Computed values

Compound; Case; Method; Remark; Result
bare W(110) slab; reaction AlMe2(OiPr) → AlMe(OiPr)* + Me* (AlMe2(OiPr) = isopropoxodimethylaluminium), 1.13 nm² supercell; rev-vdW-DF2//r²SCAN+rVV10; not checked against measurements; ΔE, separated reactants → adsorbed products, annealed surface -2.95 eV
conversion of adsorbed RhCl(PF3)2 and adsorbed hydrogen into adsorbed Rh(PF3)2 and adsorbed HCl on Rh(111); -; RPBE//rev-vdW-DF2; this method puts whole depositions too far uphill; reaction energy relative to isolated adsorbed species, without coadsorbate interactions 1.02 eV
Si(100)-(2×1) passivated with one H per dimer atom (two per dimer); etch step F2(g) → F (on a further Si and a further Si) + F (on its neighbour Si), with the surface's Si-Si parted (the first reaction of F2 near the Si-Si back bond of (*Si)2(*SiH)SiF), 1.18 nm² surface cell; HSE06-D3(BJ)//r²SCAN+rVV10; not checked against measurements; ΔE_rxn (separated reactants → product) -5.39 eV
AlH(CH3)Cl(ads) → AlHCl(ads) + CH3(ads) on Al-terminated theta-CuAl2(001); -; RPBE//rev-vdW-DF2; this method puts whole depositions too far uphill; reaction energy relative to isolated adsorbed species, without coadsorbate interactions 0.14 eV
the reaction IrF6* + AlI3* → IrF5* + AlFI3* on Al/Ir-terminated IrAl(110); -; rev-vdW-DF2; "this method puts whole depositions too far uphill; the surface itself rearranges; a bond is so stretched that an adsorbate may be little more than its pieces"; reaction energy relative to isolated adsorbed species, without coadsorbate interactions -2.99 eV
step-and-terrace 4H-SiC(000-1) surface, H-covered, with a step height of one bilayer; reaction H* + H* → H2(g) (recombinative desorption) at an atom of a step's edge and the lower terrace's nearest (Si-H and C-H), 2.62 nm² surface cell; rev-vdW-DF2//r²SCAN+rVV10; "not checked against measurements; a state with two lone dangling bonds may have a lower, spin-polarized form"; reaction energy ΔE_r to the isolated products 3.48 eV
loss of one H atom from adsorbed C2H4 to the Co/Si-terminated CoSi2(110) surface, leaving CH2CH* and H*; -; rev-vdW-DF2; not checked against measurements; reaction energy relative to isolated adsorbed species, without coadsorbate interactions 0.28 eV
amorphous SiO2 with 4.1 Si-CH3 per nm²; etch step (*O)3Si(CH3) + HCl(g) → (*O)2SiCl(CH3) + *OH (HCl breaking the Si-O back bond), at the Si that starts bonded to O at 1.61, O at 1.64, O at 1.66 and C at 1.84 Å, whose 1.66 Å bond breaks, 1.45 nm² cell; RPBE//r²SCAN+rVV10; "not checked against measurements; may include the release of crowding strain; one patch of a glass that a learned potential made; one site of one small amorphous model"; ΔE (separated reactants → product) -1.02 eV
the reaction acac* → CH3C(CH)O* + CH3CO* on Al-terminated RuAl(100); acac: acetylacetonate; rev-vdW-DF2; not checked against measurements; reaction energy relative to isolated adsorbed species, without coadsorbate interactions 0.44 eV
amorphous HfO2 with 6.7×10¹⁴ OH/cm²; reaction HfCp2Cl2 → Hf(C5H5)2Cl* + Cl* (HfCp2Cl2 = dichlorobis(cyclopentadienyl)hafnium), 1.19 nm² supercell; rev-vdW-DF2//r²SCAN+rVV10; "not checked against measurements; one patch of a glass that a learned potential made"; reaction energy before product desorption, relative to the separated reactants -1.10 eV
MgF2(110) slab; ligand transfer F* + SiHCl(CH3)2 → Cl* + SiHF(CH3)2, which hands Cl to a top Mg atom (originally bonded to 5 F), 1.58 nm² surface cell; r²SCAN+rVV10; "not checked against measurements; the ligand ends on another atom"; "reaction energy from the separated reactants to the separated products -0.04 eV; desorption energy of the volatile product 0.57 eV"
surface reaction CNH2(ads) → CNH(ads) + H(ads) on the Mo/N-terminated (001) plane of β-Mo2N; -; r²SCAN+rVV10//rev-vdW-DF2; "not checked against measurements; the program warned about an electronic state"; reaction energy relative to isolated adsorbed species, without coadsorbate interactions 0.02 eV
reaction SiBr* + H* → HBr* + Si* on Si-terminated C54-TiSi2(111); -; r²SCAN+rVV10//rev-vdW-DF2; "not checked against measurements; the surface itself rearranges"; reaction energy relative to isolated adsorbed species, without coadsorbate interactions 1.15 eV
loss of one H atom from adsorbed CH3NH to the Hf/N-terminated HfN(100) surface, leaving CH3N* and H*; -; rev-vdW-DF2; "not checked against measurements; the program warned about an electronic state"; reaction energy relative to isolated adsorbed species, without coadsorbate interactions 0.47 eV
H/Si0.5Ge0.5(100)-(2×1) (two H per dimer, one on each atom); reaction Si-H* + Hf(NMe2)4 → Si-NMe2* + HfH(NMe2)3 (Hf(NMe2)4 = tetrakis(dimethylamido)hafnium), 1.22 nm² supercell; r²SCAN+rVV10; "not checked against measurements; one random arrangement of the alloy"; reaction energy from the separated reactants to the separated products 0.38 eV
IrH(PF3)2 dissociation into IrH(PF3) and PF3 on the Si-terminated (011) surface of IrSi (lattice axes b < a < c); -; RPBE//rev-vdW-DF2; this method puts whole depositions too far uphill; reaction energy relative to isolated adsorbed species, without coadsorbate interactions 0.27 eV